praseodymium manganese germanide PrMnGe [P4/nmm, No. 129], (100) surface plane, 4.0 Å thick film; PBEsol (remark: doubtful); D(E) averaged from about 0.2 eV below to about 0.2 eV above E<sub>F</sub> 3.073 states/eV per atom
Ti5WRu6, (001) film, about 13 Å thick ({110} on the underlying cubic axes), with Rh for the outermost Ru; PBEsol; average nearest-neighbour interatomic distance 2.605 Å; separation of the outermost nuclei along the surface normal 11.04 Å; distance from a substituted site to the nearest host atom in the film 2.524 Å
hafnium titanium indium carbide Hf<sub>2</sub>TiInC [P4/mmm, No. 123], neutral Ti on the In site, simulation box of 30 atoms; r2SCAN; D(E) averaged from about 0.4 eV below to about 0.4 eV above E<sub>F</sub> 0.637 states/eV per atom
Pd-Au-In compound Pd<sub>8</sub>AuIn<sub>2</sub> [C2/m, No. 12], (001) surface plane, 18.1 Å thick film; r²SCAN-L (remark: doubtful: it includes the strain energy of another functional's geometry); γ<sub>surf</sub> 1.34 J m-2
lanthanum platinum antimonide LaPt<sub>3</sub>Sb [I4mm, No. 107], (100) surface plane, 10.4 Å thick film; r²SCAN+D3(BJ); workfunction 3.76 eV
SrHN [I4mm], (110) surface, 10.6 Å film; PET-OMAD-S (machine-learned potential); γ<sub>surf</sub> 0.15 J m-2
Mn-Fe-Pd-Ni compound MnFe<sub>7</sub>Pd<sub>6</sub>Ni<sub>2</sub> [C2, No. 5]; r2SCAN; cell volume per atom 13.3 Å³/atom
Ge2SbS3 [P21/m], sheet, 2 layers; r²SCAN+SOC; D(E) averaged from about 0.2 eV below to about 0.2 eV above E<sub>F</sub> 0.155 states/eV per atom
Pt4Ni [I4/m]; HSE06; calculated energy gap 0.00 eV
Ca-Zn-Ga compound Ca<sub>6</sub>ZnGa [I4/mmm, No. 139], (100) surface plane, 7.8 Å thick film; LDA; calculated energy gap 0.00 eV
ordered Zr<sub>0.8</sub>Ti<sub>0.2</sub>N(110) surface [I4/m, No. 87], 5.0 Å thick film; PBEsol; workfunction 2.64 eV
HfSn2S4Se2 [C2/m], sheet, 2 layers; LDA (remark: doubtful: the gap is so narrow that the bands may be inverted); effective mass of electrons 0.58 m_0
hafnium nitride Hf<sub>3</sub>N<sub>4</sub> [C2/m, No. 12], Lu at the Hf position (site 2 of 2), site fraction 1/12; PBEsol (remark: doubtful); M<sub>tot</sub> per cell 0.491 μ_B; max. atomic spin moment m<sub>s</sub> 0.051 μ_B
lanthanum niobium manganese germanide LaNbMnGe<sub>2</sub> [I-4m2, No. 119], (100) surface plane, 8.1 Å thick film; BEEF-vdW; workfunction 3.93 eV
TiCo3Al2 [Cmmm], (010) surface, 6.1 Å film; PBEsol; γ<sub>surf</sub> 2.37 J m-2
niobium vanadium oxide Nb<sub>3</sub>VO<sub>10</sub> [Pm, No. 6]; rev-vdW-DF2; calculated energy gap 1.77 eV
Hf3Pt2PdZnIn2 [Amm2]; PBEsol; calculated energy gap 0.00 eV
chromium aluminum carbide Cr<sub>2</sub>AlC [R-3m, No. 166], (11-20) surface plane, 8.4 Å thick film; PBEsol; D(E) averaged from about 0.2 eV below to about 0.2 eV above E<sub>F</sub> 0.832 states/eV per atom; spin polarisation in the vicinity of the Fermi level 18.83 %; max. atomic spin moment m<sub>s</sub> 2.038 μ_B
zirconium telluride Zr<sub>5</sub>Te<sub>6</sub> [P-3m1, No. 164], Sn at the Zr position (site 4 of 4), site fraction 1/15; PBEsol; energy of substitution 2.40 eV
Y5Au4Al [P4/mmm]; LDA; D(E) averaged from about 0.2 eV below to about 0.2 eV above E<sub>F</sub> 0.590 states/eV per atom
barium gadolinium oxide BaGdO<sub>3</sub> [R-3c, No. 167], (10-10) surface plane, 7.1 Å thick film; HSE12s (remark: doubtful: this k-mesh is coarse for a metal); EA 3.38 eV
La-Pt-Ga compound LaPtGa<sub>2</sub> [Cmcm, No. 63]; MACE-MPA-0 (machine-learned potential) (remark: without LO-TO splitting); highest phonon wavenumber at q = 0 (without LO–TO splitting) 194 cm-1
Lu<sub>2</sub>CAt<sub>2</sub> [P-3m1, No. 164]; rev-vdW-DF2; D(E) averaged from about 0.2 eV below to about 0.2 eV above E<sub>F</sub> 0.098 states/eV per atom
cesium chromium vanadium chloride CsCrVCl<sub>6</sub> [P312, No. 149], neutral vacant Cl site, simulation box of 27 atoms; HSE06; calculated energy of the lowest unoccupied state relative to the highest occupied state 1.614 eV; M<sub>tot</sub> per cell 19 μ_B; max. atomic spin moment m<sub>s</sub> 3.570 μ_B
GeSi<sub>11</sub> [P31m, No. 157], Sb at the Si position (site 5 of 5), site fraction 1/66; r2SCAN; energy of substitution 1.04 eV
Mn-Pt-Cu compound MnPtCu<sub>2</sub> [I4/mmm, No. 139], (100) surface plane, 7.4 Å thick film; r2SCAN; magnetic moment 1.15 Bohr magnetons per atom
yttrium scandium antimonide YScSb [P4/nmm, No. 129]; PBEsol; formation energy per atom -0.94 eV per atom
Sc3IrGa3 [C2/m]; MS0; D(E) averaged from about 0.4 eV below to about 0.4 eV above E<sub>F</sub> 0.641 states/eV per atom
HfSSe, neutral vacant S site in a sheet, simulation box of 36 atoms; HSE06 (remark: doubtful: the k-mesh, or the interpolation on it, may be too coarse); EA 4.75 eV
Rb<sub>2</sub>NaZrOF<sub>5</sub>(100) surface [I4mm, No. 107], 6.1 Å thick film; r2SCAN; average nearest-neighbour interatomic distance 2.214 Å; height difference between the highest and lowest nuclei in the film 5.496 Å; shortest nearest-neighbor distance 1.881 Å
ordered ZnS<sub>0.75</sub>Te<sub>0.25</sub> [Cm, No. 8], neutral O interstitial, simulation box of 32 atoms; HSE06; calculated maximum gap around the Fermi energy 1.801 eV; calculated energy of the lowest unoccupied state relative to the highest occupied state 1.801 eV
Mg2HgZnSe4 [I-42m]; HSEsol; calculated lowest direct bandgap 2.031 eV